First-principles data

[HSE06 with spin–orbit coupling] interface of Al₀.₂₅Ga₀.₇₅As₀.₇₅Sb₀.₂₅ with In₀.₁₂₅Al₀.₁₂₅Ga₀.₇₅As on GaAs(001): conduction-band offset (second layer minus the first layer) = -0.282 eV, valence-band offset (first layer minus the second layer) = 0.296 eV, calculated band gap E_g of the first layer = 1.27 eV, calculated band gap E_g of the second layer = 1.28 eV
[r2SCAN+rVV10 with HSE06 band edges] SrZrN₂ (10-14) covered by ScAlN₂ (110) [wurtzite (10-10)], fit 2: valence-band offset (film minus the substrate) = -0.951 eV, conduction-band offset (film minus the substrate) = 2.11 eV
[r2SCAN+rVV10 with HSE06 band edges] film of Hf₃AlN (021) on BaS₃ (100), fit 2 (remark: this method failed a lab check: a barrier's change between two metals on one substrate): electron injection barrier = 1.51 eV, hole injection barrier = 0.937 eV
[r2SCAN+rVV10] P4/mbm Ta3B2(100) on P63/mmc Ti2AlN(10-10): work of separation (WoS) = 2.63 J/m^2, shortest interfacial contact distance = 2.24 Å, contact potential across the interface = 0.167 eV
[r2SCAN+rVV10] CdBr₂ (0001) [4H polytype]/InP (111)B stack: work of separation (WoS) = 0.243 J/m^2, shortest interfacial contact distance = 3.29 Å, dipole potential step across the interface = -0.364 eV
[r2SCAN+rVV10] BaAgP (0001)/Sm₂O₂Te (101) stack, fit 3: work of separation (WoS) = 1.30 J/m^2, shortest interfacial contact distance = 2.53 Å, dipole potential step across the interface = -0.559 eV
[r2SCAN+rVV10 with HSE06 band edges] film of SrRuO₃ (010) on NdOBr (001) (remark: this method failed a lab check: a barrier's change between two metals on one substrate; 4f levels left out): electron injection barrier = 1.39 eV, hole injection barrier = 4.11 eV
[r2SCAN+rVV10] SrPd₅ (10-10)/KTbS₂ (10-14) stack: shortest interfacial contact distance = 2.28 Å, dipole potential step across the interface = 1.55 eV